DFT results

| formula | symmetry | case | method | result | experimental value |
|---|---|---|---|---|---|
| MnCo | P-6m2 | +1.5% uniaxial strain along [0001] | DFT (r2SCAN) | electronic DOS in a window of about ±0.2 eV centered on the Fermi energy 1.329 states/eV per atom; mean carrier speed at the Fermi energy 3.179 10⁵ m/s; E(ε) − E(0) 3.520 meV per atom; σ (uniaxial, tension positive) 7.360 GPa | - |
| ErNbO4 | I-4m2 | +4.5% biaxial strain in the (001) plane | DFT (r2SCAN) | electronic DOS in a window of about ±0.2 eV centered on the Fermi energy 0.916 states/eV per atom; spin polarization near the Fermi level -99.99 %; maximum spin magnetic moment on a single atom 2.938 Bohr magnetons | - |
| rhombohedral Hf$_{2}$CSi | #166 | at 2 gigapascals | PBE+rVV10L | electronic DOS in a window of about ±0.2 eV centered on the Fermi energy 0.344 states/eV per atom | - |
| NbRuSi | F-43m | on the lattice of VRuSi | DFT (PBEsol) | electronic DOS in a window of about ±0.2 eV centered on the Fermi energy 1.029 states/eV per atom; mean carrier speed at the Fermi energy 3.686 10⁵ m/s; isotropically averaged Drude plasma energy 5.407 eV; direction-averaged ρλ 6.875 10⁻¹⁶ Ω m² | - |
| CoFe | R-3m | - | DFT (PBE) | electronic DOS in a window of about ±0.2 eV centered on the Fermi energy 1.296 states/eV per atom; mean carrier speed at the Fermi energy 2.718 10⁵ m/s; spin polarization near the Fermi level -21.15 %; maximum spin magnetic moment on a single atom 2.284 Bohr magnetons | Fe0.5Co0.5 (B2, Pm-3m): ordered moment = 3 μB (for Fe, ordered alloy, approximate value, polarised neutron diffraction) |
| trigonal iron nickel telluride (FeNiTe$_{2}$) | #164 | -4.5% (10-10) biaxial strain | DFT (PBEsol) | electronic DOS in a window of about ±0.2 eV centered on the Fermi energy 0.885 states/eV per atom; mean carrier speed at the Fermi energy 3.207 10⁵ m/s; E(ε) − E(0) 50.93 meV per atom; average of the two in-plane principal stresses (tension taken as positive) -11.13 GPa | - |
| tetragonal VNbCN | #123 | -2.4% (001) biaxial strain | DFT (PBEsol) | electronic DOS in a window of about ±0.2 eV centered on the Fermi energy 0.482 states/eV per atom; mean carrier speed at the Fermi energy 5.728 10⁵ m/s; E(ε) − E(0) 31.83 meV per atom; average of the two in-plane principal stresses (tension taken as positive) -23.19 GPa | - |
| Ti2Ru3RhAl2 | P4/mmm | +2% biaxial strain in the (001) plane, other dimensions held | DFT (PBE) | electronic DOS in a window of about ±0.2 eV centered on the Fermi energy 0.380 states/eV per atom; E(ε) − E(0) 15.39 meV per atom; average of the two in-plane principal stresses (tension taken as positive) 8.949 GPa | - |